Computed values

chalcopyrite CuBSe₂ was studied in WC, where its theoretical direct band gap equals 1.614 eV.
Al (aluminum) (under uniaxial strain of -1.2% in the [111] direction) was studied in PET-OMat-S (machine-learned potential), where its total energy per atom referenced to zero strain equals 0.624 meV/atom and its σ_uniaxial (tensile > 0) equals -1.005 GPa.
Within WC, BeCd4SSe4 in Imm2 (remark: doubtful: it includes the strain energy of another functional's geometry) is found to have an E_f of -0.6 eV/atom.
monoclinic V₂MoRuN₂ in C2, no. 5 was studied in TPSS, where its DOS within ~0.4 eV of E_F equals 0.650 states/eV per atom.
Within r2SCAN meta-GGA, trigonal TiSi₃C₄ in P3m1, no. 156 (under 5 GPa pressure) is found to have a lattice parameter along the a axis of 3.102 angstrom, a c-axis length of 10.32 angstrom, a ρ_calc of 3.478 g/cm^3, an average distance from each atom to its closest neighbor of 1.892 angstrom, a shortest bond length from Si to its first coordination sphere of 1.865 angstrom and a distance from silicon to the furthest atom in its first coordination sphere of 1.893 angstrom.
tetragonal Ca₄PbTe₅ in I4/mmm, no. 139 (under 0.5 GPa pressure) was studied in r2SCAN meta-GGA, where its ΔV/V_0 equals -1.197 %.
L12 PtCo₃ was studied in WC, where its lowest ω_opt(Γ) (< 0 if imaginary) equals 142.1 cm-1.
Within rigid-ion Morse (force field), Ca2Sc2O5 in P4/mmm (remark: doubtful: the cell is unstable against strain in DFT) is found to have a Voigt–Reuss–Hill shear modulus of 52.03 GPa, a VRH-averaged elastic modulus E of 138.3 GPa, a stiffness matrix element C11 of 283.4 GPa, a stiffness matrix element C12 of 158.1 GPa, a stiffness matrix element C13 of 49.04 GPa and a stiffness matrix element C33 of 196.2 GPa.
Within r2SCAN meta-GGA, trigonal CdAsP in P3m1, no. 156 is found to have a lowest ω_opt(Γ) (< 0 if imaginary) of 89.23 cm-1.
BaCaAgBi in F-43m was studied in DFT (PBEsol), where its longitudinal wave velocity of the polycrystalline aggregate equals 2.969 km s⁻¹, its polycrystalline transverse sound velocity equals 1.588 km s⁻¹ and its Θ_D (elastic) equals 167.8 K.
orthorhombic MgScTiCSn in Pmmm, no. 47 (under uniaxial strain of +1.5% in the [010] direction) was studied in HSE06 hybrid DFT (remark: without LO-TO splitting), where its highest Γ-point phonon frequency equals 593 cm-1.
Within PET-OMat-S (machine-learned potential), orthorhombic TaMoAu in Cmmm, no. 65 is found to have a bulk elastic modulus of 202 GPa.